Calculated properties

InGaZnO4 (P2/m), interstitial Au, with its cations ordered, in the lowest form on its migration path | PBEsol (remark: depends on the cell's size; a rival form or path lies close; not checked against measurements) | Ω$_{rel}$ for q = +1 with E$_{F}$ at the valence-band maximum: 25.5 Å3 | V$_{rel}$ (q = +1, E$_{F}$ = CBM): 28.9 Å3
α-cristobalite SiO$_{2}$(101) with 4.9 Q³ silanols/nm², C atom (in C6H16HfN2; bonded to 3 H and N; one of 2 alike) of the adsorbed product of the step O-H* + O-Hf(NEtMe)3* → (O)2Hf(NEtMe)2* + HNEtMe (earlier: Hf(NEtMe)4 binds at O-H and loses NEtMe as HNEtMe), coverage 0.61 per nm² | HSE06 ΔSCF on r2SCAN+rVV10 geometries (remark: not checked against measurements; the product may have lower forms) | C 1s core-level shift relative to C bonded to 3 H and one N in gas-phase Hf(NEtMe)4: 0.48 eV